When Sc₃Ge in Cmcm, no. 63 is calculated with r²SCAN, the largest atomic moment is 0.30 μB, the magnetisation is 0.00 T, the size of the spin polarisation at Fermi level is 0.00 % and the lead of parallel spins over the best other order is -26.9 meV per magnetic atom.
We ran r²SCAN on Ni₃Cu in I4/mmm, no. 139 and found that its largest atomic moment is 0.75 μB, its magnetisation is 0.52 T, its size of the spin polarisation at Fermi level is 63 % and its lead of parallel spins over the best other order is 55 meV per magnetic atom.
When TiRu₂O₆ in P2₁/c, no. 14 is calculated with r²SCAN, the largest atomic moment is 0.92 μB, the magnetisation is 0.00 T, the size of the spin polarisation at Fermi level is 0.00 % and the lead of parallel spins over the best other order is -97 meV per magnetic atom.
When FeRuIrAl in P4mm, no. 99 is calculated with r²SCAN (remark: the magnetic order is undecided), the largest atomic moment is 3.36 μB, the magnetisation is 0.94 T, the size of the spin polarisation at Fermi level is 66 % and the lead of parallel spins over the best other order is 1 meV per magnetic atom.